First-principles data

With LAK on r²SCAN geometries, we obtain for a Ga atom (bonded to 5 O; 3.88 Å from the defect) at an O vacancy (charge 0; the missing O was bonded to 3 In and 1 Zn; nearest metals In at 1.3 Å, In at 2.1 Å, Zn at 2.2 Å, In at 2.9 Å and Ga at 3.0 Å) in amorphous InGaZnO4 (remark: such values missed their lab check; a learned potential made the glass) a gallium-71 quadrupolar coupling C_Q of -23.1 MHz.